- KBiTe₂ (R-3m): MACE-MPA-0 (machine-learned potential) lowest optical phonon at the zone centre (negative if imaginary) 63.71 cm⁻¹
- CuPt-ordered InAs₀.₅Sb₀.₅: GGA-PBE volume 33.0 Å³/atom
- ScInO₃ (R3c): GGA-PBE energy of formation -2.52 eV/atom
- Zn₃SeTe₂ (Cmc2₁), (001) biaxial strain, ε = +1.5%: PBE+D3 volume 27.8 Å³/atom